Crystal; Symmetry; Functional; Total magnetic moment per atom [Bohr magnetons per atom]
L12 PuPt₃; -; r2SCAN; 1.09
K4NaNp3O12; I4/mmm; r²SCAN+U; 0.00
NaAgPuCl₆; No. 163; r²SCAN+rVV10; 0.44
MnFeRh₄Al₂; No. 123; r2SCAN; 1.13
PbFe₂Cl₆; No. 15; r²SCAN+U+rVV10; 0.00
CrV₂Se₄S₂; No. 156; r²SCAN+rVV10; 0.01
Ce₂PtP₂O; No. 12; r2SCAN; 0.00
Ba2SrY2Cu2PtO10; C2/m; r2SCAN; 0.00
Cs4OsO4; I4/m; r2SCAN; 0.00
Co₂TaTe₂; No. 62; r²SCAN+rVV10; 0.00
ScVCu4Zn2; P4/mmm; r2SCAN; 0.00
MnTi(PO₄)₂; No. 146; r²SCAN+U; 0.14
Fe₆Al₅; No. 12; r2SCAN; 1.28
PuTa₄O₁₂; No. 139; r2SCAN; 0.00
Fe₂In₂O₇; No. 227; r²SCAN+U; 0.73
Y₃RhIr₂; No. 123; r2SCAN; 0.05
TiNb₁₄Al; No. 123; r2SCAN; 0.00
Y₆MnS₈; No. 225; r2SCAN; 0.00
RaPuBr₆; No. 148; r²SCAN+rVV10; 0.50
NpCu₄Al₈; No. 139; r2SCAN; 0.00
K₂PbVCl₈; No. 10; r²SCAN+U+rVV10; 0.00
CoGaSn; No. 12; r2SCAN; 0.00
Na₂TlIrF₈; No. 65; r2SCAN; 0.00
V₃PdCu; No. 107; r2SCAN; 0.00
LiFeW₂O₈; No. 15; r²SCAN+U; 0.00
Sr₃TcO₆; No. 14; r2SCAN; 0.10
CsCuBr3; C2221; r²SCAN+U+rVV10; 0.00
CaBiFeO₅; No. 14; r²SCAN+U; 0.00
CsBeMnS3; Cmcm; r2SCAN; 0.00
Y₂TiPt₄Ge₃; No. 115; r2SCAN; 0.08
Ba5AuO; C2/c; r2SCAN; 0.04
Cu₆NiGeS₈; No. 216; r2SCAN; 0.05